Simulation summary

antipolar Pbca phase of Hf0.5Zr0.5O2 with Mg and W substituted on 6.25% and 6.25% of the cation sites, respectively, cell and ions relaxed to zero stress, single Hf14Zr14Mg2W2O64 SQS cell | r2SCAN+rVV10 | Bader charge of Mg (average): 1.78 e | Bader charge of Hf (average): 2.73 e | Bader charge of Zr (average): 2.69 e | Bader charge of W (average): 3.15 e | Bader charge of O (average): -1.34 e